| crystal | space group | case | method | remark | result |
|---|---|---|---|---|---|
| monoclinic RhBiBr6 | C2 | - | r2SCAN+rVV10 | - | hole effective mass (harmonic mean over directions) 2.283 m_e |
| hexagonal ZnMgSr | P-6m2 | point defect Cu_Zn, 1 in every 12 substituted | r²SCAN | - | lattice parameter a 4.840 Å; c lattice constant 4.273 Å; average of the 3 shortest interatomic distances from the doping site 2.808 Å; atomic volume change ΔΩ/Ω0 -1.407 % |
| orthorhombic Li2K4AsSb | Amm2 | - | GGA-PBEsol | - | electron effective mass 0.15 m_e |
| monoclinic ZnCu2GeSe3Te | Cm | - | GGA-PBEsol | - | density of electronic states g(E) within roughly 0.4 eV on either side of the Fermi level 0.142 states/eV per atom |
| tetragonal AlFeGe | P42/mmc | - | GGA-PBEsol | - | compression modulus 148 GPa |
| hexagonal RuSc6Ge2 | P-62m | (10-10) surface plane, 18.7-Å-thick slab | r²SCAN | - | surface formation energy 1.27 J/m² |
| tetragonal ZnAuPd6 | P4/mmm | point defect Pd_Au⁰, 32-atom simulation cell, with respect to the elemental phases | MS-PBEl | doubtful: it includes the strain energy of another functional's geometry | defect formation enthalpy ΔHf 0.20 eV |
| monoclinic Al2InNAs2 | Cm | (010) surface plane, 7.5-Å-thick slab | HSE | doubtful: it includes the strain energy of another functional's geometry | surface formation energy 0.47 J/m² |
| monoclinic BiSbSTe2 | Cm | two-dimensional (2D) nanosheet, 1 monolayer | rSCAN | doubtful: it includes the strain energy of another functional's geometry | enthalpy of formation -0.18 eV per atom |
| orthorhombic W4TaTi3 | Cmm2 | (010) surface plane, 9.0-Å-thick slab | r2SCAN+D3(BJ) | - | calculated bandgap 0.00 eV |
| cubic iron(II) fluoride | Pa-3 | point defect V_Fe⁰, calculated in a cell of 24 atoms | GGA-PBEsol | - | net spin magnetization integrated over the cell 30 μB; highest spin magnetic moment among all atomic sites 3.709 μB |
| orthorhombic Rh2Ta | Cmmm | (010) surface plane, 6.0-Å-thick slab | GGA-PBEsol | - | density of electronic states g(E) within roughly 0.2 eV on either side of the Fermi level 0.633 states/eV per atom |